First-principles data

r²SCAN run on amorphous InGaZnO4 of low density (5.24 g/cm³), O atom (bonded to 1 In, 1 Ga and 1 Zn at 1.87 to 2.07 Å), defect-free, quenched sample 1 (remark: such values missed their lab check; a learned potential made the glass; the sign means little, as η is near 1) finished: ¹⁷O QCC (C_Q) = -4.39 MHz, electric-field-gradient (EFG) asymmetry η = 0.94
PBE0-D3(BJ)//ωB97X-D3(BJ) (ωB97X-V for some structures) run on gas-phase reaction Ru(C6H6) + C6H5OH → RuH(OC6H5)(C6H6), second reactant: a molecular model of a phenolic hydroxyl; surface modeled: an oxidised carbon mask, or a resist (remark: not checked against measurements; another of the model's groups binds in the highest saddle, which may lie too low) finished: Δ‡H at 298 K (singlet PES, referenced to separated reactants) = -55.1 kJ mol⁻¹
LDA on r2SCAN geometries run on germanium (space group Fd-3m), coherent twin interface on the (111) plane, hole concentration 10×10²⁰ cm⁻³ (remark: not checked against measurements) finished: fault energy per unit area = 30.3 mJ/m²
r²SCAN run on amorphous In-Ga-Zn oxide (In:Ga:Zn = 5:1:3), Zn atom (bonded to 4 O; to 5 O without the defect; 3.17 Å from the defect) at an O vacancy holding two H (charge 0; as two H on metals; the missing O was bonded to 3 In and 1 Zn; nearest metals In at 2.0 Å, In at 2.5 Å, Zn at 2.5 Å, In at 2.7 Å and In at 2.8 Å) (remark: such values missed their lab check; a learned potential made the glass; includes a lasting rearrangement of the glass) finished: C_Q(⁶⁷Zn) = 26.0 MHz, electric-field-gradient (EFG) asymmetry η = 0.29
r2SCAN+rVV10 run on short-circuited MoN(0001)/ZrO₂(001)/MoN(0001) capacitor with a polar Pca2_1 film and N-terminated electrodes, monodomain ferroelectric 8 cation layers thick, NiAs-phase MoN strained to be commensurate with it, sharp interfaces, zero of polarization at cubic fluorite (remark: not checked against measurements) finished: mean out-of-plane polar shift between the cation and anion sublattices in the bulk = 0.29 Å
RPBE//r2SCAN+rVV10 run on α-cristobalite SiO₂(101) surface with a single-silanol density of 4.9 nm⁻², reaction O-Zr(NMe2)3* + H → O-Zr(NMe2)2* + HNMe2 (ligand's removal by a hydrogen atom; following O-H* + Zr(NMe2)4 → O-Zr(NMe2)3* + HNMe2; the grafted Zr is bonded to one O and one OH of the surface), 1.63 nm² surface cell (remark: not checked against measurements; a lower path may exist) finished: TS energy vs. separated reactants = -0.25 eV
PBEsol ΔSCF on r2SCAN geometries run on monoclinic HfO2 (space group P21/c), S on O's site next to a vacancy of O, charge +2, on the O site with 3 Hf at 2.04 to 2.14 Å, atom: S with 4 Hf at 2.43 to 2.71 Å and 6 O at 2.64 to 3.13 Å, part of the defect (remark: such values missed their lab check, which had only other elements) finished: S 2p XPS chemical shift vs. S on the O site (q = 0) = 0.94 eV
optB88-vdW//r2SCAN+rVV10 run on clean Si(100)-p(2×2) with buckled dimers, reaction GeCl4 → GeCl3* + Cl*, 1.18 nm² supercell (remark: not checked against measurements) finished: final-state energy with products adsorbed, relative to reactants at infinite separation = -3.28 eV
harmonic transition-state theory on optB88-vdW//rev-vdW-DF2 run on conversion of adsorbed CH₂CH and adsorbed oxygen into adsorbed C₂H₂ and adsorbed OH on Cu(111) (remark: the same calculation in rev-vdW-DF2 missed its lab check on barriers) finished: log10 of the site-normalized forward rate constant in s⁻¹ at unit coverages, 200 °C = 4.4, log10 of the site-normalized forward rate constant in s⁻¹ at unit coverages, 300 °C = 5.9, log10 of the site-normalized forward rate constant in s⁻¹ at unit coverages, 400 °C = 6.9, base-10 logarithm of the per-site reverse rate constant in s⁻¹ at 300 °C and unit coverages = 1.9
r²SCAN run on Cu at the Σ3 (112)[1-10] twin (coherent, symmetric tilt) in bcc Mo, taking the place of molybdenum atoms, 2.74 solute atoms per square nanometre finished: minimum Cu-Mo distance = 2.66 Å, Bader charge q_B of the Cu impurity = -0.39 e, additional expansion perpendicular to the boundary plane vs. the clean boundary = -0.08 Å
DD-r2SCAN run on β-gallia, Cu(Ga) center, most stable geometry for each charge state (remark: the supercell may bias an open shell's anisotropy; not checked against measurements) finished: P_min (q = -1, E_F at VBM), lowest principal value of the elastic dipole tensor P_ij (P > 0 for expansion) = 2.0 eV, intermediate principal value of the force dipole tensor (elastic dipole, positive for dilation of the crystal) in the -1 charge state, E_F at the valence band top = 3.4 eV, largest eigenvalue of the defect force-dipole tensor at charge -1, with the Fermi level at the valence band edge (positive when the defect expands the lattice) = 6.7 eV
RPBE//rev-vdW-DF2 run on Ru(cyclo[CCHCHCHCHCH])(chd) adsorbed on Ru(0001) precovered with 3.8 CO per nm², 1.59 nm² cell, chd: 1,3-cyclohexadiene (remark: the same calculation in rev-vdW-DF2 missed its lab check on clean surfaces) finished: formation energy referenced to solid Ru and gas-phase CH₄ and H₂ = 14.82 eV, adsorption energy difference from the bare surface (positive if weaker) = 0.56 eV
r2SCAN+rVV10 run on NH₂/NH-terminated β-Si₃N₄(10-10) (4.5 NH₂/nm², 4.5 NH/nm²), etch step (*N)3Si(NH2) + HF(g) + HF(g) → (*N)2SiF(NH2) + *NH + HF(g) (HF breaking the Si-N back bond, with a second HF as the proton's relay), 1.32 nm² surface cell (remark: not checked against measurements) finished: reaction energy ΔE_r (free reactants → free products) = -0.52 eV, net energy change from separated reactants to separated products at the best site located = -0.85 eV, E(adsorbed products) − E(separated reactants) = -1.48 eV
r²SCAN run on zinc(II) oxide (space group P6₃mc), oxygen vacancy at the (0001) I2 stacking fault, q = 0 finished: ΔV_rel at a site remote from the fault plane = -9.7 Å^3
transition-state theory on optB88-vdW//r2SCAN+rVV10 run on Cu2O(100) with 5.6 bridging OH per nm² (a model of copper's native oxide), carrying the product of O-H* + Ru(PhEt)(Et-chd) → O-Ru(PhEt)(Et-chd·H)*, reaction Ru(PhEt)(Et-chd·H)* + H2 → Ru(Et-chd·H)(H2)* + PhEt, lateral cell area 1.43 nm², under 10 Pa of gas (remark: not checked against measurements; a lower path may exist; from a constrained structure, not a true saddle; with estimated vibrations) finished: Arrhenius E_a of the reaction from the adsorbed state at 250 °C = 0.86 eV, log10(k/s⁻¹) from the adsorbed state at 250 °C = 3.1, log10 of the reaction probability per surface collision at 250 °C = -8.9
r2SCAN+rVV10 run on unsupported 6-cation-layer ZrO₂ (110) slab cleaved from the tetragonal P42/nmc phase, H₂O adsorbed on both surfaces at 1 per 26 Å² each, indexed to lattice parameters 3.6, 3.6 and 5.2 Å (remark: the same calculation in HSE06 missed its lab check; it may have no barrier to the lower form; sensitive to the arrangement of H; only metastable; the k-mesh can miss a band edge) finished: E_vac − E_VBM(bulk) on the side with the higher vacuum level = 7.20 eV, IE from the bulk valence band edge (lower-E_vac face) = 7.11 eV
r2SCAN+rVV10 run on adsorbed HBr on the clean p(2×2)-reconstructed Si₀.₅Ge₀.₅(100) surface with buckled dimers, undissociated, 0.82 molecules/nm² (remark: one random arrangement of the alloy; at best metastable, as a reacted form is lower in r2SCAN+rVV10) finished: d_min(H_ads-Ge_surf) = 2.14 Å, largest-magnitude change in Br-H bond length on adsorption (signed) = 0.081 Å
B2GP-PLYP-D3(BJ)//ωB97X-D3(BJ) run on gas-phase DEA channel GeF₄(thf) + e⁻ → F⁻ + GeF₃(thf), thf: tetrahydrofuran (remark: not checked against measurements) finished: minimum energy thermochemically required for the reaction at 0 K = 1.96 eV
r2SCAN+rVV10//rev-vdW-DF2 run on I2 adsorbed on Si-terminated MnP-type RhSi(011) (axes b < a < c) (remark: the same calculation in rev-vdW-DF2 missed its lab check; some starts fell apart, so it may be short-lived) finished: adsorption energy (negative values indicate binding) = -1.25 eV, reaction energy of formation from gaseous HI and gaseous H₂ = -1.15 eV
ωB97M-V/SMD//B3LYP-D4 run on the aqueous cleavage of the Ga-N bond of Ga(OH)2(H2O)-NH2 (a cluster model of GaN) by H3PO4, 3 further explicit waters, etchant at 1 mol/L, a path on which the metal first binds the new group (remark: this method missed its lab check; includes the metal's uptake of water; the metal may hold too few waters) finished: electronic energy of the entrance-channel complex relative to the separated-reactant asymptote = -72.2 kJ mol⁻¹, electronic energy of the first transition state (Ga–O bond formation with 2 hydrogen transfers) with respect to the isolated reactants = -53.5 kJ mol⁻¹, reaction intermediate electronic energy (bond not yet cleaved, incoming non-water group coordinated to the metal, zero at infinitely separated reactants) = -99.3 kJ mol⁻¹, electronic energy of the second saddle point (Ga-N breaking) relative to the separated-reactant asymptote = -45.7 kJ mol⁻¹, electronic energy ΔE of the product complex referenced to the free reactants = -101.9 kJ mol⁻¹
r2SCAN+rVV10 run on single Fe atom on freestanding monolayer 1H-MoS₂ with a top-and-bottom S pair both substituted by O (remark: not checked against measurements) finished: through-plane migration barrier across the sheet from the landing site = 3.21 eV
r2SCAN-D4/SMD//B3LYP-D4 run on Si–N bond cleavage by aqueous OH⁻ in the silicon nitride cluster model Si(NH₂)(OH)₂-NHSiH₃, 3 added explicit waters, c(etchant) = 1 mol/L, along the associative path (remark: this method missed its lab check) finished: Gibbs energy ΔG at 25 °C of the third intermediate (an adduct) referenced to infinitely separated reactants = -10.8 kJ mol⁻¹, ΔG_IM4 relative to the sum of the isolated reactants (adduct, T = 25 °C) = 30.1 kJ mol⁻¹, relative free energy of the product complex (PC) at 25 °C, with the sum of the isolated reactants set to zero = -37.9 kJ mol⁻¹
PBEsol (partly with r2SCAN force constants) + Boltzmann transport (3- and 4-phonon and isotope scattering) run on diamond (carbon) (remark: only informally compared with measurements) finished: LTC at 300 K with a 20 nm boundary MFP = 79.4 W/(m·K), LTC at 300 K with a 100 nm boundary MFP = 318 W/(m·K), LTC at 300 K with a 1000 nm boundary MFP = 1210 W/(m·K)
r²SCAN run on interfacial S at coincident Ir(111)/TiN(001), one impurity atom per 1.02 nm², near-coincidence match of 16:11 surface cells, in-plane rotation 4.3°, misfit accommodated by straining TiN 3.6% and 0.3% (remark: this method missed its lab check; an idealized interface, with no sites tried inside the TiN) finished: solute-induced change in the work of separation per solute atom in the Rice-Wang model, solute on the TiN side after fracture (negative = embrittling) = -1.95 eV, ΔW_sep/A, solute on the TiN fracture surface = -0.31 J/m^2